formula & symmetry & system & functional & result \\
\hline
Sn$_{3}$Ge$_{7}$ & I$\bar{4}$m2 & neutral vacant Sn site (next to 4 Sn), 30-atom cell & BEEF-vdW & density of states within about 0.4 eV of the Fermi level 0.150 states/eV per atom \\
Y$_{3}$Ru$_{2}$Au & P4/mmm & Cu at the Au position, 1 in 4 & DFT-LDA & density of states within about 0.4 eV of the Fermi level 0.540 states/eV per atom \\
Ca$_{2}$Ir$_{4}$NiP$_{3}$ & P$\bar{4}$m2 & neutral O interstitial, 30-atom cell & DFT-LDA & density of states within about 0.4 eV of the Fermi level 0.559 states/eV per atom \\
RuRh$_{2}$NiAl$_{4}$ & P4mm & - & r²SCAN+SOC & density of states within about 0.4 eV of the Fermi level 0.283 states/eV per atom \\
CaCuBN & P4/nmm & neutral vacant B site, 32-atom cell & r2SCAN meta-GGA & density of states within about 0.4 eV of the Fermi level 0.251 states/eV per atom \\
Nb$_{5}$Se$_{2}$ & I4/mmm & - & r²SCAN+D3(BJ) & density of states within about 0.4 eV of the Fermi level 0.663 states/eV per atom \\
Au$_{5}$Ag$_{5}$Sn$_{2}$ & C2/m & Cd at the Au position (next to 7 Ag, 3 Au and 2 Sn), 1 in 15 & r²SCAN+SOC & density of states within about 0.4 eV of the Fermi level 0.270 states/eV per atom \\
Co$_{2}$Pt$_{3}$Ni$_{2}$ & R3m & - & DFT (PBEsol) & density of states within about 0.4 eV of the Fermi level 1.274 states/eV per atom; spin polarisation near the Fermi level -55.08 %; largest spin moment on one atom 1.883 μB \\